Computed values

[a learned potential] ZrNiSb (Pnma), pair: Ni Sb: ML-potential energy change for the most favourable interchange of two atoms (ML-relaxed cells, not DFT-relaxed) = 3.04 eV, MLIP energy of the most stable alternative ordering relative to the crystal (smallest cells, or any cell if clearly below the crystal, relaxed with the MLIP but not DFT) = 67 meV per atom
[a learned potential] MgAuIn (F4̄3m), pair: In Mg: ML-potential energy change for the most favourable interchange of two atoms (ML-relaxed cells, not DFT-relaxed) = 0.36 eV, MLIP energy of the most stable alternative ordering relative to the crystal (smallest cells, or any cell if clearly below the crystal, relaxed with the MLIP but not DFT) = 30 meV per atom
[a learned potential] Fe3Ni4As4 (I-42m), pair: Fe Ni: ML-potential energy change for the most favourable interchange of two atoms (ML-relaxed cells, not DFT-relaxed) = 0.29 eV, MLIP energy of the most stable alternative ordering relative to the crystal (smallest cells, or any cell if clearly below the crystal, relaxed with the MLIP but not DFT) = 64 meV per atom